Computed values

Within TASK, C_O near the a-HfO₂/a-In₂O₃ interface (6.4 Å into the a-In₂O₃ from interface 1) (remark: one site in one model; one charge is only metastable; includes a wider rearrangement of the stack; an unsure charge correction; its depth differs with its charge; the same calculation in HSE06 missed its lab check) is found to have an ε(+6/+5) − E_VBM, a-In₂O₃ of 5.23 eV and an ε(+6/+4) − E_VBM, a-In₂O₃ of 2.98 eV.